Simulation summary

According to optB88-vdW//rev-vdW-DF2, the dissociation of adsorbed MoI2 into adsorbed MoI and I on Mo/Si-terminated tetragonal MoSi2(110) (remark: the same calculation in rev-vdW-DF2 missed its lab check; the saddle has no imaginary mode on a rigid slab) has an activation barrier from the adsorbed reactant of 0.76 eV.
At the rev-vdW-DF2 level, O2* → 2 O* on Cl-precovered Ir(111) (7.8 Cl/nm²) (surface cell area 1.03 nm²) (remark: this method missed its lab check on clean surfaces' barriers; the layer rearranges into a higher form than its reference, and a lower one may exist; the search may have missed a lower arrangement of the layer) shows an activation barrier from the adsorbed reactant of 0.14 eV, a reverse activation barrier from the separately adsorbed products of 1.38 eV and an energy of the transition state less that on the clean surface, both relative to the gas of 0.68 eV.